Calculated properties

Crystal, Symmetry, Theory, B0 [GPa]
PdNi₃TiZrHfAs₄, "Pm, no. 6", DFT-r2SCAN, 144
magnesium tungsten nitride Mg₃WN₄, "Pmn2₁, no. 31", DFT-r2SCAN, 130
Yb-Cu-Ga compound YbCuGa₃, "C2/m, no. 12", DFT-r2SCAN, 80
niobium arsenide Nb₇As₄, "C2/m, no. 12", DFT-r2SCAN, 190
CaPdCuP2, I-4m2, DFT-r2SCAN, 111
Mn-Pd-Au compound MnPdAu₂, "I4̄m2, no. 119", DFT-r2SCAN, 149
Zr3NiPtAuAl3, P-6, DFT-r2SCAN, 152
Zr-Zn-Al compound Zr₄Zn₃Al, "P4/mmm, no. 123", DFT-r2SCAN, 109
AgSbF6, Ia-3, DFT-r2SCAN, 36
tantalum aluminum carbide Ta₂Al₄C₅, "R3̄m, no. 166", DFT-r2SCAN, 223
delafossite ScAgO₂, "R3̄m, no. 166", DFT-r2SCAN, 137
L12 TaCo3, Pm-3m, DFT-r2SCAN, 251
CoFeCrO4, P4122, r²SCAN+U, 190
CoTiP₂O₈, "P1̄, no. 2", r²SCAN+U, 60
La-Sc-Pd-Ga compound LaScPd₂Ga₂, "P3̄m1, no. 164", DFT-r2SCAN, 94
CsFeCl4, Pnma, r²SCAN+U+rVV10, 13